Computed values

compound	system	method	remark	result
amorphous InGaZnO4 with a surface OH density of 6.9 nm⁻²	band of the O-H stretch of OH bonded to Ga (one mode per cell) at the reacting site before the step O-H* + WF6 → O-WF5* + HF, supercell cross-section 1.2 nm²	rev-vdW-DF2	one small patch, and a learned potential made the glass	average length of the stretching bonds 0.973 Å
Si(110) with adsorbed H covering the rest of the surface	band of the Si-Si stretch of SiH3 bonded to Si (mixed with the Ge-Si stretch of SiH2 bonded to Ge and Si; one mode per cell) at the reacting site after the step Si2H6(g) → Si2H5* + H* (at two bonded surface atoms (bare Si and bare Ge)), supercell cross-section 1.3 nm²	r2SCAN+rVV10	not checked against measurements; the product may have lower forms	infrared intensity I⊥ (per cell, field perpendicular to the surface plane) 0.9 km/mol
monoclinic HfO2	pair made of W substituting for Hf and Mg substituting for Hf (WHf–MgHf), most stable geometry for each charge state	r2SCAN meta-GGA	not checked against measurements	lowest principal elastic dipole moment at charge 0 (positive sign: defect expands the lattice) -11.1 eV; intermediate eigenvalue of the elastic dipole tensor in charge state 0 (positive for lattice expansion) -7.2 eV; highest principal component of the elastic dipole tensor, P_max (charge state 0, positive for expansion of the host) -6.0 eV
Al(acac)(CH3)2 on the Al-terminated Ni2Al3(10-11) slab	acac: acetylacetonate	rev-vdW-DF2	-	closest C(ads)–Al(surf) contact 2.13 Å; closest O(ads)–Al(surf) contact 1.88 Å; d(Al–C) in the adsorbate 1.97 Å; maximum C-C bond length within the adsorbate 1.52 Å; longest Al–O bond in the adsorbed species 1.90 Å; longest C–O bond in the adsorbed species 1.49 Å
dissociation of adsorbed SiH3N(CH3)2 into adsorbed SiH2N(CH3)2 and H on the Cl-covered, Si-terminated TaSi2(10-12) surface (7.9 Cl nm⁻²)	cell cross-section 1.53 nm^2	RPBE//rev-vdW-DF2	the layer has a lower arrangement that the search missed; the surface itself rearranges; the layer rearranges into a higher form than its reference, and a lower one may exist; may include a further rebuilding of the surface; any barrier to entering the layer is left out	transition-state energy referenced to the vapor-phase reactant 1.30 eV
gaseous SiF2(NH2)	name: amidodifluorosilicon	binary-encounter-Bethe (BEB) theory on Hartree-Fock orbitals with an ωB97M-V threshold	this method missed its lab check	maximum total electron-impact ionization cross section 6.65 Å²
non-crystalline In–Ga–Zn oxide with [In]:[Ga]:[Zn] = 1:1:4	Zn atom (bonded to 4 O; 3.73 Å from the defect) at an O vacancy holding one H (charge -1; as H on metal; the missing O was bonded to 1 In, 1 Ga and 2 Zn; nearest metals Ga at 1.9 Å, Zn at 2.1 Å, In at 2.4 Å, Zn at 2.6 Å and In at 3.3 Å)	r2SCAN meta-GGA	such values missed their lab check; a learned potential made the glass; it may ionize in a larger cell; metals trap two of the electrons, and in HSE06 such forms are almost never as stable as charge +1	⁶⁷Zn quadrupole coupling C_Q (eQV_zz/h) 24.5 MHz; quadrupolar asymmetry 0.89
gaseous OsH	name: osmium monohydride	G0W0@ωB97X-D3(BJ)//ωB97X-D3(BJ)	not checked against measurements	binding energy of occupied level 1, counted from the highest, with levels of like energy grouped 7.5 eV; binding energy of occupied level 2, counted from the highest, with levels of like energy grouped 8.0 eV; binding energy of occupied level 3, counted from the highest, with levels of like energy grouped 9.2 eV; binding energy of occupied level 4, counted from the highest, with levels of like energy grouped 9.6 eV; binding energy of occupied level 5, counted from the highest, with levels of like energy grouped 10.3 eV; binding energy of occupied level 6, counted from the highest, with levels of like energy grouped 12.3 eV